DFT results

Task: estimate the HSE result for GaAlIn2N3Sb in Pm.
Answer: N(E) within ~0.4 eV of EF 0.088 states/eV per atom and ΔH_mix relative to In2Ga2N3Sb (Pm) and In2Al2N3Sb (Pm) 10.69 meV atom⁻¹

Q: What does DFT-LDA give for Al6WMoTi4 in C2/m?
A: The N(E) within ~0.4 eV of EF is 0.630 states/eV per atom.

Task: estimate the GGA-PBEsol result for Cu2Rh4Zr5Hf in I4mm ((110)-plane biaxial strain: +1.5%).
Answer: N(E) within ~0.4 eV of EF 0.859 states/eV per atom, ΔE vs. the undeformed cell 2.245 meV atom⁻¹ and average in-plane normal stress (+ tensile, − compressive) 1.300 GPa

Q: What does r²SCAN give for MgAgSb in F-43m?
A: The N(E) within ~0.4 eV of EF is 0.117 states/eV per atom.

Task: estimate the r²SCAN result for cubic Ti2MgO4 (+2% strain along the [001] axis, no transverse cell relaxation).
Answer: N(E) within ~0.4 eV of EF 0.611 states/eV per atom, ΔE vs. the undeformed cell 3.406 meV atom⁻¹ and axial stress under uniaxial loading (tensile positive) 4.994 GPa

Task: estimate the r²SCAN result for Ni5Cr in Cmmm.
Answer: N(E) within ~0.4 eV of EF 1.107 states/eV per atom, spin polarization near the Fermi level -1.20 % and largest single-site spin moment (m_max) 2.482 μ_B

Q: What does AM05 give for MgLaAuZn in Imm2?
A: The N(E) within ~0.4 eV of EF is 0.541 states/eV per atom.

Q: What does optB86b-vdW give for Pd2Zr3Hf in P4mm?
A: The N(E) within ~0.4 eV of EF is 0.730 states/eV per atom.

Task: estimate the r²SCAN result for In2Ga5P3Bi4 in R3m.
Answer: N(E) within ~0.4 eV of EF 0.069 states/eV per atom

Q: What does M06-SX give for rock-salt SnP in Fm-3m (remark: doubtful)?
A: The N(E) within ~0.4 eV of EF is 0.238 states/eV per atom.

Q: What does AM05 give for WTaHf2Si2 in P-4m2?
A: The N(E) within ~0.4 eV of EF is 0.403 states/eV per atom.

Q: What does vdW-DF2 give for AgGe2P3 in Cm?
A: The N(E) within ~0.4 eV of EF is 0.187 states/eV per atom.

Q: What does optPBE-vdW give for TaCrAs2 in P-3m1?
A: The N(E) within ~0.4 eV of EF is 0.629 states/eV per atom and the largest single-site spin moment (m_max) is 2.764 μ_B.

Q: What does r²SCAN give for TaNb2ZrS8 in P3m1 (remark: doubtful: the cells may be in different spin or electronic states, so their differences needn't come from the stated change)?
A: The N(E) within ~0.4 eV of EF is 0.533 states/eV per atom.

Task: estimate the r2SCAN+D3(BJ) result for Sn2ReZrS8 in C2/m.
Answer: N(E) within ~0.4 eV of EF 0.468 states/eV per atom

Task: estimate the GGA-PBEsol result for Ge2Sn4SiC in Amm2.
Answer: N(E) within ~0.4 eV of EF 0.244 states/eV per atom, polycrystalline shear modulus in the Voigt-Reuss-Hill approximation 26.19 GPa, isotropic Young's modulus in the Voigt–Reuss–Hill (VRH) scheme 68.60 GPa, ω_max(Γ) of the simulation cell 495.3 1/cm, Poisson's ratio (Voigt–Reuss–Hill average) 0.309 and vL (polycrystal) 4.145 km s⁻¹